Calculated properties

transition-state theory on RPBE//r2SCAN+rVV10 run on H-covered Si(110), reaction Si2H6(g) + H* → SiH3* + SiH4(g) (exchange with a surface group; the molecule's Si atom gives one of its own H atoms to the leaving group, and takes the surface's) at a surface Si atom, 1.25 nm² cell (remark: not checked against measurements) finished: log10 r (r in s⁻¹ per free site), from the gas phase at 1 Torr and 400 °C = -11.4, log10 r (r in s⁻¹ per free site), from the gas phase at 1 Torr and 600 °C = -8.0, log10 r (r in s⁻¹ per free site), from the gas phase at 1 Torr and 800 °C = -5.8, log10 r (r in s⁻¹ per free site), from the gas phase at 1 Torr and 1000 °C = -4.3